DFT results

Compound & System & Method & Remark & Harmonic frequency ω [cm^-1] \\
\hline
α-cristobalite SiO2(101) with 4.9 single silanols per nm² & gain peak (mostly the O-H stretch of OH bonded to Hf; the 2nd highest in wavenumber of 3 such) in the infrared difference spectrum (after less before, reacting groups only, field normal to the surface, 20 cm-1 line width) of the step O-Hf(C5H5)(OH)2* + H2O → O-Hf(OH)3* + CpH (earlier: HfCp(NMe2)3 binds at O-H and loses NMe2 as HNMe2, then H2O replaces the grafted group's NMe2 with OH, releasing HNMe2 (twice)), 1.6 nm² cell & r2SCAN+rVV10 & such values missed their lab check in r2SCAN+rVV10; the product may have lower forms & 3868 \\